First-principles data

Within optB88-vdW, Hf5TiMo2N4 (C2) (remark: doubtful: it includes the strain energy of another functional's geometry) is found to have a ΔHf of -1.23 eV per atom.
Within PBEsol, Sn2Si3C4Ge (R3m) is found to have a ΔHf of 0.46 eV per atom.
ZrTi3N4 (C2/m) was studied in RPBE (remark: doubtful: it includes the strain energy of another functional's geometry), where its ΔHf equals -1.50 eV per atom.
Cu2Al3 (P-3m1) was studied in LDA (remark: doubtful: it includes the strain energy of another functional's geometry), where its ΔHf equals -0.19 eV per atom.